Computed values

Calculations on a Ga atom (with a share of the trapped electrons; neighbours O at 1.84, 1.86 and 1.94 Å; nearest metal In at 2.58 Å; 1.94 Å from the defect) at an O vacancy holding one H (charge -1; as H on metal; the missing O was bonded to 2 In and 2 Ga; nearest metals In at 1.9 Å, Ga at 1.9 Å, Ga at 2.1 Å, In at 2.6 Å and Ga at 3.5 Å) in amorphous ternary oxide containing indium and gallium in a mole ratio of 2 to 1 with LAK on r2SCAN geometries (remark: such values missed their lab check; a learned potential made the glass; metals trap two of the electrons, and in HSE06 such forms are almost never as stable as charge +1) yield a quadrupole coupling C_Q of ⁷¹Ga of 15.7 MHz and a field-gradient asymmetry η of 0.41.

Calculations on the gas-phase dissociative electron attachment e⁻ + Zr(tBu)(OMe)3 → Zr(OMe)3 + tBu⁻ with PBE0-D3(BJ)//ωB97X-D3(BJ) (remark: not checked against measurements) yield a thermochemical threshold energy at 0 K of 2.70 eV.

Calculations on the reaction TaNI3* → TaNI2* + I* on N-terminated ε-TaN(10-11) with r2SCAN+rVV10//rev-vdW-DF2 (remark: the same calculation in rev-vdW-DF2 missed its lab check; the saddle has no imaginary mode on a rigid slab) yield an activation barrier from the adsorbed reactant of 0.00 eV.

Calculations on H interstitial in amorphous In-W-O (In:W = 5:1) with DD-PBE0 (remark: a learned potential made the glass; leaves out levels buried in the valence band) yield a standard deviation over sites of the filled Kohn-Sham level of H (charge -1) of 0.22 eV.

Calculations on Si–N bond cleavage by HF2⁻ at SiF2-NH in the SiF2NH(SiH2NH)3 ring (silicon nitride cluster model) in aqueous solution (3 further explicit waters, etchant at 1 mol/L, associative path) with B3LYP-D4/C-PCM (remark: this method missed its lab check; ωB97M-V's Si-N barriers are far below those from measured etch rates) yield a Gibbs energy rise at 25 °C (between the two points that set ωB97M-V's barrier) of 42.2 kJ/mol.

With LAK on r2SCAN geometries, we obtain for an In atom (bonded to 5 O; 3.25 Å from the defect) at an O vacancy holding one H (charge -1; as H on metal; the missing O was bonded to 3 In and 1 Zn; nearest metals In at 2.1 Å, In at 2.1 Å, Zn at 2.2 Å, In at 2.6 Å and Zn at 3.7 Å) in a-InGaZnO (In:Ga:Zn = 10:1:1) (remark: such values missed their lab check, which had only other elements; a learned potential made the glass; it may ionize in a larger cell; metals trap two of the electrons, and in HSE06 such forms are almost never as stable as charge +1; the sign means little, as η is near 1) a quadrupole coupling C_Q of ¹¹⁵In of 186 MHz.

Calculations on a surface Ti atom (bonded to 8 Si, and to N of the adsorbate; 0.1 Å above the adsorbate-free surface's top heavy atom; one of 2 alike) beside intact adsorbed Ti(NMe2)4 on clean (001) face of TiSi2 in the C54 structure (coverage 0.64 per nm²) with RPBE ΔSCF on r2SCAN+rVV10 geometries (remark: its lab check passed, but had no case like this; the thin slab distorts; the surface is metastable, as it has a lower form; partly dissociated, with a bond stretched by over 18%; its calibration, in a metal, may not carry over) yield a core-level Ti 2p3/2 binding energy (from the Fermi level, calibrated to one measured line) of 454.15 eV.

With transition-state theory on HSE06-D3(BJ)//r2SCAN+rVV10, we obtain for the etch step (*N)2(*NH)Si(SH) + HF(g) → (*N)2(*NH)SiF + H2S(g) (HF replacing SH) on β-Si3N4(0001) with 6.0 NH2 and 6.0 NH per nm² (1.50 nm² cell) (remark: r2SCAN+rVV10 missed its lab check on barriers) a log10 of the rate constant of crossing the barrier in s⁻¹ (from the adsorbed state, 25 °C) of -24.6, a log10 of the rate constant of crossing the barrier in s⁻¹ (from the adsorbed state, 250 °C) of -8.6 and a log10 of the rate constant of crossing the barrier in s⁻¹ (from the adsorbed state, 600 °C) of -0.1.

Calculations on a Zr substitutional on Y in cubic yttrium sesquioxide (space group Ia-3, no. 206) (on the Y site with 6 O neighbours at a mean 2.28 Å, net spin 0 μB at charge +1 and 1 μB at charge 0, in a metastable form at charge +1) with r2SCAN meta-GGA yield a mass-weighted displacement ΔQ between the charge states (+1/0) of 2.43 amu^½ Å and a largest displacement of an atom between the charge states (+1/0) of 0.17 Å.

Calculations on K migration by the vacancy mechanism in RuTi (space group Pm-3m) (on Ti's site, paired with a vacancy of Ti) with r2SCAN meta-GGA (remark: not checked against measurements; may not be converged with the cell's size) yield a solute-vacancy binding energy (positive if they attract) of 0.25 eV.

With HISS, we obtain for an O vacancy near the interface of nitrided SiO2 on the polar faces of 4H-SiC (5.4 Å into the amorphous SiO2 from interface 2, the C face, (000-1), of 4H-SiC against nitrided SiO2, at a site bonded to 2 Si) (remark: one site in one model; the carrier is trapped on other atoms nearby; its rebonding leaves an atom further out short of a bond; not converged with the cell's size; the same calculation in HSE06 missed its lab check) a transition level above valence band of 4H-SiC (+2/+1) of 0.27 eV.

With r2SCAN ΔSCF on r2SCAN+rVV10 geometries, we obtain for an O atom (in CHO2; bonded to C, and to In of the surface; one of 2 alike) of the adsorbed product of the step OH* + HCOOH → O2CH* + H2O on hydroxylated bixbyite In2O3(111) substrate with 3.4 × 10¹⁴ bridging OH groups/cm² (coverage 0.56 per nm²) (remark: the product may have lower forms) a core-level O 1s binding energy (from the vacuum level of the adsorbate-free surface, calibrated to one measured line) of 536.40 eV, a core-level O 1s binding-energy shift (relative to the substrate's own line) of 2.53 eV, an initial-state part of the O 1s shift (relative to the substrate's own line) of 1.03 eV and a final-state (screening) part of the O 1s shift (relative to the substrate's own line) of 1.50 eV.